Mg3IrZn8 [P3m1], neutral Zn vacancy (site 3 of 4), 36-atom cell / DFT-r2SCAN / mean density of states in a window of roughly ±0.4 eV centred on EF: 0.239 states/eV per atom
La4AsTe7 [P-4m2], neutral As interstitial, 24-atom cell / DFT (LDA) (remark: doubtful: the cell's symmetry or starting geometry may have kept it from a lower structure) / mean density of states in a window of roughly ±0.4 eV centred on EF: 0.347 states/eV per atom
RhFeBaP2 [I-4m2, no. 119] / DFT-HSE06 / mean density of states in a window of roughly ±0.4 eV centred on EF: 0.291 states/eV per atom / Voigt–Reuss–Hill shear modulus: 62.50 GPa / VRH Young's modulus: 155.0 GPa / C11: 224.5 GPa / C12: 61.81 GPa / C13: 54.51 GPa
Ag6AuPd [P-6m2, no. 187], Ag_i^{0} defect, cell size N_atoms = 24 / DFT-r2SCAN / mean density of states in a window of roughly ±0.4 eV centred on EF: 0.260 states/eV per atom